DFT results

Within PBE+D3(BJ), substitutional selenium on the chlorine site (Se(Cl)) in alpha-MgCl2 (space group R-3m, No. 166) (doped with 6.25% selenium and biaxially strained by +2% in the (0001) plane) is found to have a unit cell dimension a of 3.689 Å, a lattice parameter c of 17.27 Å, a mean distance between the dopant and its 3 nearest neighbours of 2.592 Å and a ΔV_atom/V_atom of -0.402 %.
Within PBEsol, Ba2ZrHfO6 (space group P4/mmm, No. 123) is found to have a unit cell dimension a of 4.173 Å and a lattice parameter c of 8.348 Å.
Within PBEsol, substitutional antimony on the selenium site (Sb(Se)) in pyrite-type PdSe2 (6.25% Sb-doped) is found to have a unit cell dimension a of 6.173 Å, a mean distance between the dopant and its 4 nearest neighbours of 2.628 Å and a ΔV_atom/V_atom of 1.074 %.
Within PBE, substitutional carbon on the nitrogen site (C(N)) (site 1 of 4) in ordered Ga0.75Al0.25N (space group Pm, No. 6) (25% C-doped) is found to have a unit cell dimension a of 5.320 Å, a b lattice parameter of 3.153 Å, a lattice parameter c of 5.667 Å, a mean distance between the dopant and its 4 nearest neighbours of 2.017 Å and a ΔV_atom/V_atom of 3.534 %.